Computed values

## adsorbate-free Si(001)-(2x1), band of the wag of AsH2 bonded to Si (one mode per cell) at the reacting site after the step AsH3(g) → AsH2* + H* (at neighbouring atoms of two dimers in one row (bare Si and bare Ge)), cell covering 2.4 square nanometres
rev-vdW-DF2 results
remark: the product may have lower forms
ω_harm: 570 cm^-1

## hydroxylated α-cristobalite SiO₂(101) (single silanols, 4.9 OH/nm²), band of the bend of OH bonded to Hf (mixed with the torsion of OH bonded to Si; one mode per cell) at the reacting site after the step O-HfCl3* + H2O → O-HfCl2(OH)* + HCl (earlier: HfCl4 binds at O-H and loses Cl as HCl), cell covering 1.6 square nanometres
PBEsol results
remark: such values missed their lab check in r2SCAN+rVV10; the product may have lower forms
ω_harm: 633 cm^-1